We ran DFT-LDA on the polar Pca2₁ phase of HfO2 with 12.5 cat.% Y and F on 6.25% of anion sites (stress-free, one quasi-random Hf28Y4O60F4 cell, uniform polarization reversal through the tetragonal structure) (remark: not checked against measurements) and found that its switching barrier is 75.0 meV per formula unit, its energy of the reversed state relative to the start, with the dopants left in place is 28.3 meV per formula unit and its spontaneous polarization (half the charge switched along c) is 50.2 μC/cm². When wurtzite GaN co-doped with Mg (16.7% of cation sites) and Ti (16.7% of cation sites) (stress-free, one quasi-random Ga32Mg8Ti8N48 cell, uniform polarization reversal through the layered hexagonal structure) is calculated with DFT-LDA (remark: not checked against measurements), the switching barrier is 233.1 meV per formula unit, the energy of the reversed state relative to the start, with the dopants left in place is 0.6 meV per formula unit and the spontaneous polarization (half the charge switched along c) is 129.4 μC/cm². We ran r²SCAN on ZrO2:(Y,Ta) in the polar Pca2₁ phase, on 3.12% and 3.12% of cation sites respectively (stress-free, one quasi-random Zr30YTaO64 cell, uniform polarization reversal with the polar and spacer layers swapping roles) (remark: not checked against measurements; another path to the same state is lower) and found that its switching barrier is 71.8 meV per formula unit. When Mg/O co-substituted wurtzite AlN (8.33% of cation sites Mg, 8.33% of anion sites O) (stress-free, one quasi-random Al44Mg4N44O4 cell, uniform polarization reversal through the layered hexagonal structure) is calculated with HSE06 on r2SCAN+rVV10 geometries (remark: not checked against measurements), the switching barrier is 184.6 meV per formula unit. When Y-doped polar orthorhombic HfO2 (Pca2₁) with Y on 12.5% of cation sites and charge-compensating vacancies on 3.12% of O sites (stress-free, one quasi-random Hf28Y4O62 cell, lowest unconstrained path found for polarization reversal in 32 formula units) is calculated with r2SCAN+rVV10 (remark: not checked against measurements; its saddle is one of uniform reversal), the switching barrier is 35.7 meV per formula unit. We ran GGA-PBEsol on w-AlN with 8.33% La on the cation sublattice, ordered as complete columns parallel to c (stress-free, Al44La4N48 cell, uniform polarization reversal through the layered hexagonal structure) (remark: not checked against measurements) and found that its switching barrier is 260.1 meV per formula unit, its energy of the reversed state relative to the start, with the dopants left in place is 0.0 meV per formula unit and its spontaneous polarization (half the charge switched along c) is 128.9 μC/cm². When wurtzite Al0.75Sc0.25N doped with 16.7% La on the cation sites ((0001) film at +3% biaxial strain, one quasi-random Al28Sc12La8N48 cell, lowest unconstrained path found for polarization reversal in 48 formula units) is calculated with r²SCAN (remark: not checked against measurements), the switching barrier is 19.9 meV per formula unit. We ran GGA-PBEsol on polar orthorhombic (Pca21) HfO2 with Be on 9.38% of the cation sites and compensating vacancies on 4.69% of the O sites (stress-free, one quasi-random Hf29Be3O61 cell, uniform polarization reversal with oxygen crossing the cation planes, through Pbcm) (remark: not checked against measurements; the polar phase is strongly distorted; a more distorted form of the stress-free polar phase is lower; includes an atom's hop to another site) and found that its switching barrier is 132.2 meV per formula unit, its energy of the reversed state relative to the start, with the dopants left in place is 19.0 meV per formula unit and its spontaneous polarization (half the charge switched along c) is 74.0 μC/cm². When polar orthorhombic (Pca21) ZrO2 with Ce on 6.25% of the cation sites ((111) film at -1% biaxial strain, one quasi-random Zr30Ce2O64 cell, lowest unconstrained path found for polarization reversal in 32 formula units) is calculated with r2SCAN+rVV10 (remark: not checked against measurements), the switching barrier is 26.8 meV per formula unit. We ran HSE06 on r2SCAN+rVV10 geometries on Hf0.25Zr0.75O2:Ce (Pca2₁, Ce on 6.25% of cation sites) (stress-free, one quasi-random Zr23Hf7Ce2O64 cell, lowest unconstrained path found for polarization reversal in 32 formula units) (remark: not checked against measurements; its saddle is one of uniform reversal) and found that its switching barrier is 38.3 meV per formula unit. When Zn-doped polar orthorhombic ZrO2 (Pca2₁) with Zn on 6.25% of cation sites and charge-compensating vacancies on 3.12% of O sites (stress-free, one quasi-random Zr30Zn2O62 cell, uniform polarization reversal through the tetragonal structure) is calculated with GGA-PBEsol (remark: not checked against measurements), the switching barrier is 14.0 meV per formula unit, the energy of the reversed state relative to the start, with the dopants left in place is 1.1 meV per formula unit and the spontaneous polarization (half the charge switched along c) is 45.2 μC/cm². When Hf0.5Zr0.5O2:Ti (Pca2₁, Ti on 6.25% of cation sites) ((111) film at -3% biaxial strain, one quasi-random Hf15Zr15Ti2O64 cell, uniform polarization reversal through the tetragonal structure) is calculated with r²SCAN (remark: not checked against measurements), the switching barrier is 25.0 meV per formula unit, the energy of the reversed state relative to the start, with the dopants left in place is -3.1 meV per formula unit and the spontaneous polarization (half the charge switched along c) is 57.1 μC/cm². When HfO2:Si (Pca2₁, Si on 6.25% of cation sites) ((001) film at -1% biaxial strain, one quasi-random Hf30Si2O64 cell, uniform polarization reversal through the tetragonal structure) is calculated with r2SCAN+rVV10 (remark: not checked against measurements; the tetragonal structure is distorted), the switching barrier is 51.4 meV per formula unit, the energy of the reversed state relative to the start, with the dopants left in place is 11.3 meV per formula unit and the spontaneous polarization (half the charge switched along c) is 47.2 μC/cm². We ran HSE06 on r2SCAN+rVV10 geometries on w-AlN with 8.33% In on the cation sublattice, ordered as complete columns parallel to c (stress-free, Al44In4N48 cell, uniform polarization reversal through the layered hexagonal structure) (remark: not checked against measurements) and found that its switching barrier is 288.1 meV per formula unit. We ran r2SCAN+rVV10 on non-centrosymmetric orthorhombic HfO2 (Pca2_1) with a cation-site Al fraction of 12.5%, a compensating O-site vacancy fraction of 3.12% and dopant clustering on adjacent sites (stress-free, Hf28Al4O62 cell, uniform polarization reversal through the tetragonal structure) (remark: not checked against measurements; the tetragonal structure is distorted) and found that its switching barrier is 57.4 meV per formula unit, its energy of the reversed state relative to the start, with the dopants left in place is 44.9 meV per formula unit and its spontaneous polarization (half the charge switched along c) is 40.4 μC/cm². When the polar Pca2₁ phase of ZrO2 with 3.12 cat.% Ta and N on 1.56% of anion sites (stress-free, one quasi-random Zr31TaO63N cell, uniform polarization reversal through the tetragonal structure) is calculated with HSE06 on r2SCAN+rVV10 geometries (remark: not checked against measurements), the switching barrier is 41.6 meV per formula unit. We ran HSE06 on r2SCAN+rVV10 geometries on wurtzite AlN doped with 41.7% Sc on the cation sites ((0001) film at +3% biaxial strain, one quasi-random Al28Sc20N48 cell, lowest unconstrained path found for polarization reversal in 48 formula units) (remark: not checked against measurements) and found that its switching barrier is 22.4 meV per formula unit. We ran HSE06 on r2SCAN+rVV10 geometries on wurtzite Al0.83Sc0.17N doped with 16.7% La on the cation sites (stress-free, one quasi-random Al32Sc8La8N48 cell, uniform polarization reversal through the layered hexagonal structure) (remark: not checked against measurements) and found that its switching barrier is 211.2 meV per formula unit. We ran HSE06 on r2SCAN+rVV10 geometries on wurtzite Al0.75Sc0.25N doped with 8.33% Ga on the cation sites (stress-free, one quasi-random Al32Sc12Ga4N48 cell, lowest unconstrained path found for polarization reversal in 48 formula units) (remark: not checked against measurements) and found that its switching barrier is 72.1 meV per formula unit. We ran DFT-LDA on AlN in the wurtzite structure ((0001) film at -2% biaxial strain, lowest unconstrained path found for polarization reversal in 48 formula units) (remark: not checked against measurements) and found that its switching barrier is 108.2 meV per formula unit. When w-AlN with 25% La on the cation sublattice, ordered as complete columns parallel to c (stress-free, Al36La12N48 cell, lowest unconstrained path found for polarization reversal in 48 formula units) is calculated with r²SCAN (remark: not checked against measurements), the switching barrier is 61.1 meV per formula unit. When wurtzite GaN doped with 8.33% Dy on the cation sites (stress-free, one quasi-random Ga44Dy4N48 cell, lowest unconstrained path found for polarization reversal in 48 formula units) is calculated with r²SCAN (remark: not checked against measurements), the switching barrier is 95.9 meV per formula unit. When polar orthorhombic (Pca21) HfO2 with Sr on 3.12% of the cation sites and compensating vacancies on 1.56% of the O sites ((111) film at +1% biaxial strain, one quasi-random Hf31SrO63 cell, uniform polarization reversal with the polar and spacer layers swapping roles) is calculated with r²SCAN (remark: not checked against measurements; another path to the same state is lower), the switching barrier is 59.6 meV per formula unit. We ran GGA-PBEsol on ZrO2:Ti (Pca2₁, Ti on 18.8% of cation sites) (stress-free, one quasi-random Zr26Ti6O64 cell, uniform polarization reversal with the polar and spacer layers swapping roles) (remark: not checked against measurements; another path to the same state is lower) and found that its switching barrier is 47.9 meV per formula unit. We ran r2SCAN+rVV10 on wurtzite Al0.75Sc0.25N with Ga on 8.33% of the cation sites ((0001) film at +2% biaxial strain, one quasi-random Al32Sc12Ga4N48 cell, uniform polarization reversal through the layered hexagonal structure) (remark: not checked against measurements) and found that its switching barrier is 180.6 meV per formula unit and its energy of the reversed state relative to the start, with the dopants left in place is 4.7 meV per formula unit. We ran r2SCAN+rVV10 on Sc-doped polar orthorhombic ZrO2 (Pca2₁) with Sc on 12.5% of cation sites and charge-compensating vacancies on 3.12% of O sites (stress-free, one quasi-random Zr28Sc4O62 cell, uniform polarization reversal through the tetragonal structure) (remark: not checked against measurements; the polar phase is strongly distorted; the path passes a structure below both polar states) and found that its switching barrier is 10.0 meV per formula unit. When wurtzite Al0.83Sc0.17N doped with 50% Ga on the cation sites (stress-free, one quasi-random Ga24Al16Sc8N48 cell, uniform polarization reversal through the layered hexagonal structure) is calculated with DFT-LDA (remark: not checked against measurements), the switching barrier is 258.7 meV per formula unit and the energy of the reversed state relative to the start, with the dopants left in place is 1.2 meV per formula unit. We ran r²SCAN on wurtzite AlN with Mg on 25% of the cation sites and Ta on 12.5% of the cation sites ((0001) film at +3% biaxial strain, one quasi-random Al30Mg12Ta6N48 cell, uniform polarization reversal through the layered hexagonal structure) (remark: not checked against measurements) and found that its switching barrier is 60.4 meV per formula unit, its energy of the reversed state relative to the start, with the dopants left in place is -1.1 meV per formula unit and its spontaneous polarization (half the charge switched along c) is 103.7 μC/cm². We ran r2SCAN+rVV10 on Y-doped polar orthorhombic HfO2 (Pca2₁) with Y on 6.25% of cation sites and charge-compensating vacancies on 1.56% of O sites (stress-free, one quasi-random Hf30Y2O63 cell, uniform polarization reversal with the polar and spacer layers swapping roles) (remark: not checked against measurements; another path to the same state is lower) and found that its switching barrier is 96.0 meV per formula unit. We ran GGA-PBEsol on Sr-doped polar orthorhombic Hf0.5Zr0.5O2 (Pca2₁) with Sr on 3.12% of cation sites and charge-compensating vacancies on 1.56% of O sites (stress-free, one quasi-random Zr16Hf15SrO63 cell, lowest unconstrained path found for polarization reversal in 32 formula units) (remark: not checked against measurements) and found that its switching barrier is 42.3 meV per formula unit. When Pca2₁ HfO2 ((101) film at +2% biaxial strain, uniform polarization reversal with the polar and spacer layers swapping roles) is calculated with DFT-LDA (remark: not checked against measurements; another path to the same state is lower), the switching barrier is 113.6 meV per formula unit. When polar orthorhombic (Pca21) ZrO2 with Ga on 3.12% of the cation sites, Sc on 3.12% of the cation sites and compensating vacancies on 1.56% of the O sites (stress-free, one quasi-random Zr30GaScO63 cell, uniform polarization reversal with the polar and spacer layers swapping roles) is calculated with HSE06 on r2SCAN+rVV10 geometries (remark: not checked against measurements), the switching barrier is 34.0 meV per formula unit.